[HSE06 hybrid DFT] AgRbF₆ (#148) (remark: doubtful: two programs disagree under PBEsol): calculated minimum vertical band gap = 3.771 eV, mh* (harmonic average over directions) = 5.389 m0
[MS2] Sn₂SrBa₂O₇ (#139), at 10 GPa: calculated minimum vertical band gap = 3.635 eV
[HSE06 hybrid DFT] LiS (#194), +4.5% biaxial strain in the (0001) plane: calculated minimum vertical band gap = 2.594 eV, mh* (harmonic average over directions) = 0.867 m0, strain energy per atom = 19.09 meV atom⁻¹, mean in-plane stress σ∥ (positive = tensile) = 3.884 GPa
[DFT-LDA] Mg3Zn3S4Se2 (P3m1), -2% uniaxial strain along [1-100]: calculated minimum vertical band gap = 1.894 eV
[SOGGA] NaHg2GaS4 (I-42m), +0.75% biaxial strain in the (001) plane: calculated minimum vertical band gap = 0.737 eV
[rSCAN] MoW₃O₁₂ (#47): calculated minimum vertical band gap = 0.691 eV
[SG4] Ba₂Zn₂PBiO (#8): calculated minimum vertical band gap = 0.158 eV
[optB88-vdW] C₄H₁₀S (#1): calculated minimum vertical band gap = 3.927 eV
[DD-PBE0] PdFr₂F₆ (#225): calculated minimum vertical band gap = 7.720 eV
[HSE06 hybrid DFT] Sn9Ge3Si8 (C2), +1% uniaxial strain along [001]: calculated minimum vertical band gap = 0.416 eV
[rVV10] C₇H₁₂Cl₆N₆O₆ (#5), at 3 GPa: calculated minimum vertical band gap = 3.631 eV
[HSE06 hybrid DFT] GaYO₃ (#74): calculated minimum vertical band gap = 5.708 eV
[RS-DDH] AlAsSiS (#156), -1% biaxial strain in the (0001) plane: calculated minimum vertical band gap = 2.870 eV, median photon energy of the optical transitions = 5.734 eV
[HSE06 hybrid DFT] tetragonal GaAgS₂, -0.8% biaxial strain in the (100) plane: calculated minimum vertical band gap = 2.296 eV, mh* (harmonic average over directions) = 0.569 m0, strain energy per atom = 0.689 meV atom⁻¹, mean in-plane stress σ∥ (positive = tensile) = -0.544 GPa [experiment: unstrained GaAgS2 (I-42d): band gap 2.64 eV (300 K, direct, absorption)]
[evGW@r2SCAN] Zn₂SrCs₂S₄ (#12): calculated minimum vertical band gap = 4.575 eV
[HSE06+D3] Sr2CaBr6 (C2/m), -1.5% uniaxial strain along [001]: calculated minimum vertical band gap = 5.454 eV, strain energy per atom = 0.751 meV atom⁻¹, uniaxial normal stress (compression negative) = -0.459 GPa
[DFT-LDA] Ba2LuBiO6 (C2/m): calculated minimum vertical band gap = 2.067 eV
[Hartree-Fock] InHF₂ (#194): calculated minimum vertical band gap = 9.974 eV
[HSE06+D3(BJ)] C₂Cl₄N₃P (#63): calculated minimum vertical band gap = 4.889 eV
[HSE12] HgSnPb₃Te₅ (#160): calculated minimum vertical band gap = 0.934 eV
[DFT (PBEsol)] delafossite CuLaO₂, -3% biaxial strain in the (11-20) plane: calculated minimum vertical band gap = 2.150 eV
[mBJ] Sc₂Pb₃O₆ (#139): calculated minimum vertical band gap = 2.278 eV
[HSE06 hybrid DFT] Sn₂Mg₂P₃Sb (#5): calculated minimum vertical band gap = 1.512 eV
[LAK] AlIn₂P₂As (#8), on the lattice of In2GaP2As: calculated minimum vertical band gap = 1.866 eV